Computed values

[DFT-LDA] RbCsTeF6 (space group P3), neutral F monovacancy (4-fold site), 27-atom cell, from the pure elements (remark: doubtful: it includes the strain energy of another functional's geometry): E_form = 3.97 eV
[GGA-PBEsol] A15 Fe (space group Pm-3n), neutral Fe vacancy (14-fold site), 32-atom cell, from the pure elements: E_form = 2.27 eV
[SOGGA] Co3SnGe2 (space group P6/mmm), neutral Ge monovacancy, 36-atom cell, from the pure elements (remark: doubtful: it includes the strain energy of another functional's geometry): E_form = 3.45 eV
[r²SCAN] Ga6InP5As2 (space group R3m), neutral P monovacancy (site 1 of 5), 42-atom cell, from the pure elements: E_form = 3.90 eV
[r²SCAN] MoTa2HfC4 (space group I-4m2), neutral Hf monovacancy, 32-atom cell, from the pure elements: E_form = 4.61 eV
[AM05] AlZnCoRh (space group F-43m), neutral Zn monovacancy, 32-atom cell, from the pure elements (remark: doubtful: it includes the strain energy of another functional's geometry): E_form = 2.78 eV
[HSE] Al3GaAs4 (space group I-42m), neutral Al monovacancy (site 2 of 2), 32-atom cell, from the pure elements (remark: doubtful: it includes the strain energy of another functional's geometry): E_form = 4.80 eV
[GGA-PBEsol] BaSi2 (space group P6/mmm), neutral S interstitial, 36-atom cell, Ba-rich: E_form = 0.63 eV
[r²SCAN] RhTi3Hf2 (space group R-3m), neutral Hf antisite on the Rh site, 24-atom cell, from the pure elements (remark: doubtful: it includes the strain energy of another functional's geometry): E_form = 3.90 eV
[MACE-MPA-0+D3(BJ) (machine-learned potential)] Al2In4As5Sb (space group P3m1), neutral In antisite on the As site (site 1 of 5), 36-atom cell, from the pure elements: E_form = 1.98 eV
[r2SCAN+D4] ZnNaSO4F (space group C2/c), neutral S monovacancy, 32-atom cell, from the pure elements: E_form = 14.27 eV
[GGA-PBEsol] Cs3RbS2 (space group P-4m2), neutral Cs vacancy (site 3 of 3), 24-atom cell, from the pure elements: E_form = 2.62 eV
[r2SCAN+rVV10] FePtNi2 (space group P4/mmm), neutral Fe vacancy, 32-atom cell, from the pure elements (remark: doubtful: it includes the strain energy of another functional's geometry): E_form = 1.86 eV
[MS-B86bl] WNbTa2S8 (space group Pmm2), neutral W antisite on the Ta site (site 1 of 2), 24-atom cell, from the pure elements (remark: doubtful: it includes the strain energy of another functional's geometry): E_form = 0.76 eV
[r2SCAN+D3(BJ)] Zn2Cu2Ca (space group I4/mmm), neutral Zn monovacancy (5-fold site), 30-atom cell, from the pure elements: E_form = 0.88 eV
[r²SCAN] Pd3MoHf4 (space group P4/mmm), neutral Hf monovacancy (8-fold site), 32-atom cell, from the pure elements: E_form = 1.67 eV